Within HSE06 ΔSCF on r2SCAN geometries, a Zn atom (with a share of the trapped electrons; neighbours O at 1.96, 1.97 and 2.04 Å; nearest metal Zn at 2.51 Å; 1.63 Å from the defect) at an O vacancy (charge 0; the missing O was bonded to 1 Ga and 3 Zn; nearest metals Zn at 1.5 Å, Zn at 1.6 Å, Zn at 1.6 Å, Ga at 2.6 Å and Zn at 3.2 Å) in amorphous Ga-Zn-O with Ga:Zn = 1:5 (remark: not checked against measurements; a learned potential made the glass) is found to have a Zn 2p core-level shift (CLS) from the mean Zn binding energy in the pristine film of -0.37 eV.